Calculated properties

NY$_2$ (No. 166) by DFT-r2SCAN => maximum magnetic moment on an individual atom 0.13 Bohr magnetons, μ$_{0M}$ 0.00 T, absolute value of the spin polarization at E$_F$ 0.00 %, energy advantage of parallel spin alignment over the best alternative arrangement -15 meV per magnetic atom
GaIn$_3$Nb$_3$Pt$_4$Ta (No. 23), (121) surface by r2SCAN+rVV10 (remark: may be polar) => specific surface energy 2.34 J m-2
La$_{12}$NaO$_{24}$Sn$_2$V (No. 146) by DFT-r2SCAN => heat of formation -3.27 eV/atom
Al$_3$Ga$_2$Sb$_5$ (No. 44), (110) surface by r2SCAN+rVV10 (remark: may be polar) => specific surface energy 0.88 J m-2
BaPbSe$_2$SnTe (No. 31) by r2SCAN+rVV10 => acceptor ionisation energy in the hydrogen-like model 0.7 meV, hydrogenic acceptor radius 120.7 Å, E$_b$ (hydrogenic donor) 1.2 meV, hydrogenic donor radius 75.2 Å, static dielectric constant for point-charge screening 77.4
Ag$_5$Bi$_6$Br$_{36}$Cs$_{12}$Cu (No. 12) by DFT-HSE06 => magnetic moment per atom 0.00 μB per atom
Fe4AsP3 (Pm) by DFT-r2SCAN => maximum magnetic moment on an individual atom 1.42 Bohr magnetons, μ$_{0M}$ 0.00 T, absolute value of the spin polarization at E$_F$ 2 %, energy advantage of parallel spin alignment over the best alternative arrangement -97 meV per magnetic atom
Ti2FeZn2 (I4/mmm), (001) surface by DFT-r2SCAN => WF 3.97 eV